Computed values

Calculations on NbTiSi4 (space group Amm2) with PBE yield a DOS near EF (about ±0.2 eV) of 0.413 states/eV per atom.

Calculations on NbMo₂N₃ (space group #174) (uniaxial strain ε = +0.75% along [0001]) with r2SCAN yield a DOS near EF (about ±0.2 eV) of 0.759 states/eV per atom, an energy difference ΔE with respect to the unstrained lattice of 0.782 meV/atom and a stress along the uniaxial loading direction (positive for tension) of 3.238 GPa.

With PBE, we obtain for MgSnN₂ (magnesium tin nitride) (space group #187) (remark: doubtful) a DOS near EF (about ±0.2 eV) of 0.047 states/eV per atom.

With r2SCAN, we obtain for NbPbO₃ (space group #221) a DOS near EF (about ±0.2 eV) of 0.395 states/eV per atom.

Calculations on SrRuO3 (space group I4/mcm) (+1.5% biaxial strain in the (110) plane) with PBEsol yield a DOS near EF (about ±0.2 eV) of 0.526 states/eV per atom, a spin polarization P close to the Fermi level of -18.80 %, a highest spin moment of any atom of 1.154 μB, an energy difference ΔE with respect to the unstrained lattice of 5.577 meV/atom and a mean in-plane stress (negative in compression) of 5.167 GPa. Experiment gives unstrained SrRuO3 (perovskite, Pnma) an ordered moment of 1.4 μB (for Ru, neutron diffraction).

Calculations on VZrN₂ (space group #44) with PBEsol yield a DOS near EF (about ±0.2 eV) of 0.606 states/eV per atom, an avg. Fermi velocity vF of 2.034 10⁵ m/s, a spin polarization P close to the Fermi level of -13.94 % and a highest spin moment of any atom of 0.329 μB.

With PBE+D3(BJ), we obtain for SnCuBaO₄ (space group #107) (pressure: 10 GPa) (remark: doubtful) a DOS near EF (about ±0.2 eV) of 0.133 states/eV per atom.

Calculations on WSiC₂ (space group #186) (-2% biaxial strain parallel to (0001)) with PBE yield a DOS near EF (about ±0.2 eV) of 0.418 states/eV per atom, an energy difference ΔE with respect to the unstrained lattice of 15.30 meV/atom and a mean in-plane stress (negative in compression) of -10.56 GPa.

With LDA, we obtain for Ni₂PtRuGe₄ (space group #6) (+0.75% biaxial strain parallel to (010)) a DOS near EF (about ±0.2 eV) of 0.325 states/eV per atom and a mean in-plane stress (negative in compression) of 1.387 GPa.

With PBE, we obtain for SnGeN₂ (space group #166) a DOS near EF (about ±0.2 eV) of 0.282 states/eV per atom, an avg. Fermi velocity vF of 5.004 10⁵ m/s, a C11 of 214.1 GPa, a C12 of 91.53 GPa, a C13 of 75.40 GPa and a C33 of 239.2 GPa.

Calculations on Ru5Pt (space group P-6m2) (-0.75% biaxial strain in the (0001) plane) with r2SCAN yield a DOS near EF (about ±0.2 eV) of 0.884 states/eV per atom, an energy difference ΔE with respect to the unstrained lattice of 3.307 meV/atom and a mean in-plane stress (negative in compression) of -4.975 GPa.

Calculations on AlCoNi (space group #216) with PW91 yield a DOS near EF (about ±0.2 eV) of 1.562 states/eV per atom, an avg. Fermi velocity vF of 1.672 10⁵ m/s, a spin polarization P close to the Fermi level of -65.56 % and a highest spin moment of any atom of 0.736 μB.